Simulation summary

With SevenNet-0+D3(BJ) (machine-learned potential), we obtain for Rb4AlGa3O8 [P-4m2] (remark: doubtful: the cell and its end members may not have kept one structure) an excess enthalpy over a mechanical mixture of Fd-3m RbAlO2 and Fd-3m RbGaO2 of -2.963 meV/atom.